Simulation summary

normal Al-O bond in the near-interface region of Al2O3 on Ge(001), 0.9 Å into the amorphous Al2O3 from interface 1, the upper (001) face of Ge against Al2O3, total charge 0, reaction: Al-O + H2O → Al-OH + H-O by HISS (remark: one path at one site in one model; an end point may not be fully relaxed; the end is hardly a minimum; not checked against measurements) => FS energy referenced to the separated reactants, neutral site and gas-phase H2O 0.22 eV